First-principles data

According to r2SCAN, Nb₃KO₈ in P2₁/m, #11 has an electronic part of the relative permittivity at the r²SCAN level of 3.84. According to r2SCAN, HgGa2SnAsP3 in Cm has an electronic part of the relative permittivity at the r²SCAN level of 12.25. At the r2SCAN level, InMg₂CuSe₄ in Cm, #8 shows an electronic part of the relative permittivity at the r²SCAN level of 7.46. According to r2SCAN, MgCN₂ in I4̄2d, #122 has an electronic part of the relative permittivity at the r²SCAN level of 4.60. At the r2SCAN level, RuTeSe in P213 shows an electronic part of the relative permittivity at the r²SCAN level of 16.71. At the r2SCAN level, ScRbF₄ in Cmcm, #63 shows an electronic part of the relative permittivity at the r²SCAN level of 2.08. According to r2SCAN, In₄ZnCdSe₄S₄ in F4̄3m, #216 has an electronic part of the relative permittivity at the r²SCAN level of 7.26. At the r2SCAN level, trirutile MgBi₂O₆ shows an electronic part of the relative permittivity at the r²SCAN level of 5.91. At the r2SCAN level, Na3Sc2V3O12 in Ia-3d shows an electronic part of the relative permittivity at the r²SCAN level of 3.78. At the r2SCAN level, Al₄O₉B₂ in Cmc2₁, #36 shows an electronic part of the relative permittivity at the r²SCAN level of 2.68. According to r2SCAN, chalcopyrite ZnGeN₂ has an electronic part of the relative permittivity at the r²SCAN level of 5.66. At the r2SCAN level, AlLiAs in P3̄m1, #164 shows an electronic part of the relative permittivity at the r²SCAN level of 8.41. At the r2SCAN level, Cu₃PSe₃S in Pmn2₁, #31 shows an electronic part of the relative permittivity at the r²SCAN level of 10.90. At the r2SCAN level, BaSrCaH4Cl2 in I4mm shows an electronic part of the relative permittivity at the r²SCAN level of 3.48. At the r2SCAN level, Li₂KP in Pmmn, #59 shows an electronic part of the relative permittivity at the r²SCAN level of 5.01. According to r2SCAN, AgVWO6 in P-1 has an electronic part of the relative permittivity at the r²SCAN level of 5.26.